Computed values

We ran GW (G0W0 from r2SCAN) on half-Heusler TiPtSn (F-43m) (start: r²SCAN) and found that its theoretical band gap is 0.98 eV.

We ran DFT-HSE06 on YS2 (Immm) and found that its theoretical band gap is 2.15 eV.